Computed values

Sn$_{2}$Ge$_{2}$Se$_{3}$Te$_{3}$ (space group Cm) / PET-OMat-S (machine-learned potential) / VRH shear modulus G 7.41 GPa / modulus of elasticity (Hill average) 20.34 GPa
Cs2SiCl2F4 (space group I4/mmm), -1% biaxial strain in the (110) plane / LDA / calculated E$_{gap}$ 5.13 eV
indium gallium aluminum oxide InGa$_{2}$AlO$_{6}$ (space group R3), under biaxial strain of +2.4% in the (0001) plane / PBEsol (remark: doubtful) / hole effective mass m$_{h}$* harmonically averaged over directions 1.713 m_e
ZrTaSiGe (space group Pmm2) / PBEsol / formation energy -0.41 eV/atom
La-Ag-Pb-Ga compound La$_{2}$Ag$_{4}$PbGa (space group R$\bar{3}$m) / PET-MAD-S 1.6 (machine-learned potential) (remark: without LO-TO splitting) / highest-frequency Γ mode without LO–TO splitting 134 1/cm
La2Ag4LiMg (space group P4/mmm) / revPBE (remark: doubtful: it includes the strain energy of another functional's geometry) / formation energy -0.19 eV/atom
HfPtSe$_{2}$Te$_{2}$ (space group P2/m) / PBEsol / formation energy -0.59 eV/atom
In2Ga2SSe3 (space group P3m1), +1.5% biaxial strain in the (0001) plane / PET-OMat-S+D3(BJ) (machine-learned potential) / E(ε) − E(0) 3.335 meV atom⁻¹ / direction-averaged in-plane stress σ$_{ip}$ (positive for tension) 1.322 GPa
In4AsPSb2 (space group Pm) / PBE / mean atomic volume 32.0 Å³ per atom
Na2TaNbO6 (space group Pm) / PBEsol / mean atomic volume 12.3 Å³ per atom
Al4As3Sb (space group P3m1) / PBEsol / electron band mass 0.15 m_e
La-Mn-Co compound LaMnCo (space group Imma) / LAK (remark: doubtful: it includes the strain energy of another functional's geometry) / formation energy 0.16 eV/atom